{"formula": "Mg₂PtSi", "sg": "P6₃/mmc", "case": "(101̄0)-oriented surface, 3.7 Å thick film", "xc": "PET-OMat-S (machine-learned potential)", "specific surface energy [J/m^2]": 1.17}
{"formula": "B1 yttrium nitride", "case": "(001)-oriented surface, 12.1 Å thick film", "xc": "DFT-LDA", "remark": "doubtful: it includes the strain energy of another functional's geometry", "specific surface energy [J/m^2]": 1.27}
{"formula": "FeB-type TiSi", "sg": "Pnma", "case": "(100) surface, 12.9 Å film", "xc": "r²SCAN", "specific surface energy [J/m^2]": 2.47}
{"formula": "PbSnSTe", "sg": "R3m", "case": "(112̄0)-oriented surface, 8.8 Å thick film", "xc": "r²SCAN", "remark": "doubtful: it includes the strain energy of another functional's geometry", "specific surface energy [J/m^2]": 0.21}
{"formula": "ordered Sc₀.₇₅Ga₀.₂₅N", "sg": "I4/mmm", "case": "(100)-oriented surface, 4.5 Å thick film", "xc": "PET-OMat-S (machine-learned potential)", "specific surface energy [J/m^2]": 0.92}
{"formula": "BeGeAs2", "sg": "P3m1", "case": "(11-20) surface, 7.6 Å film", "xc": "GGA-PBEsol", "specific surface energy [J/m^2]": 0.74}
{"formula": "aluminum antimonide (AlSb)", "case": "(110)-oriented surface, 8.7 Å thick film", "xc": "GGA-PBE", "remark": "doubtful: it includes the strain energy of another functional's geometry", "specific surface energy [J/m^2]": 0.57}
{"formula": "CoAg", "sg": "P6₃/mmc", "case": "(101̄0)-oriented surface, 4.6 Å thick film", "xc": "GGA-PBEsol", "specific surface energy [J/m^2]": 1.20}
{"formula": "NiCu", "sg": "P6̄m2", "case": "(112̄0)-oriented surface, 8.6 Å thick film", "xc": "optB88-vdW", "remark": "doubtful: it includes the strain energy of another functional's geometry", "specific surface energy [J/m^2]": 2.50}
{"formula": "TaSiC₂", "sg": "P6₃mc", "case": "(112̄0)-oriented surface, 8.0 Å thick film", "xc": "GGA-PBE", "remark": "doubtful: it includes the strain energy of another functional's geometry", "specific surface energy [J/m^2]": 1.80}
{"formula": "Tl₂As₂TiS₆", "sg": "P3̄", "case": "(101̄0)-oriented surface, 11.4 Å thick film", "xc": "MACE-MPA-0 (machine-learned potential)", "specific surface energy [J/m^2]": 0.21}
{"formula": "Ga₂Al₂N₃P", "sg": "P3m1", "case": "(112̄0)-oriented surface, 5.0 Å thick film", "xc": "MACE-MPA-0 (machine-learned potential)", "specific surface energy [J/m^2]": 1.16}
{"formula": "In₂GaP₂As", "sg": "Imm2", "case": "(100)-oriented surface, 8.2 Å thick film", "xc": "PET-OMAD-S+D3(BJ) (machine-learned potential)", "specific surface energy [J/m^2]": 0.91}
{"formula": "Al₅GaSb₆", "sg": "Cm", "case": "(010)-oriented surface, 6.6 Å thick film", "xc": "r²SCAN", "remark": "doubtful: it includes the strain energy of another functional's geometry", "specific surface energy [J/m^2]": 0.69}
{"formula": "protactinium dicarbide (PaC₂)", "sg": "I4/mmm", "case": "(001)-oriented surface, 6.1 Å thick film", "xc": "r²SCAN", "specific surface energy [J/m^2]": 1.73}
{"formula": "TiVO4", "sg": "Pmn21", "case": "(010) surface, 7.4 Å film", "xc": "MACE-MPA-0+D3(BJ) (machine-learned potential)", "specific surface energy [J/m^2]": 0.87}
{"formula": "LiAsSe2", "sg": "Cc", "case": "(010) surface, 13.5 Å film", "xc": "PET-OMat-S (machine-learned potential)", "specific surface energy [J/m^2]": 0.17}
{"formula": "CsCl-type AuMg", "case": "(110)-oriented surface, 4.6 Å thick film", "xc": "GGA-PBEsol", "specific surface energy [J/m^2]": 0.94}
{"formula": "In₂GaSb₃", "sg": "I4̄m2", "case": "(100)-oriented surface, 6.9 Å thick film", "xc": "GGA-PBE", "specific surface energy [J/m^2]": 0.39}
{"formula": "palladium (Pd)", "sg": "Fd3̄m", "case": "(001)-oriented surface, 6.6 Å thick film", "xc": "SevenNet-0 (machine-learned potential)", "specific surface energy [J/m^2]": 1.54, "lab value": "Pd (fcc, Fm-3m): mean surface energy = 2.1 J/m²"}
{"formula": "niobium pentoxide (Nb₂O₅)", "sg": "Pmmn", "case": "(010)-oriented surface, 19.3 Å thick film", "xc": "GGA-PBEsol", "specific surface energy [J/m^2]": 0.71}
{"formula": "hexagonal close-packed nickel", "case": "(0001)-oriented surface, 18.4 Å thick film", "xc": "SevenNet-0 (machine-learned potential)", "specific surface energy [J/m^2]": 1.67, "lab value": "Ni (Fm-3m): mean surface energy = 1.82 J/m²"}
{"formula": "CdAl₂SnSb₄", "sg": "Cm", "case": "(010)-oriented surface, 9.0 Å thick film", "xc": "GGA-PBEsol", "specific surface energy [J/m^2]": 0.50}
{"formula": "Ni₂AuAg", "sg": "C2/m", "case": "(010)-oriented surface, 6.9 Å thick film", "xc": "EAM (force field)", "specific surface energy [J/m^2]": 1.33}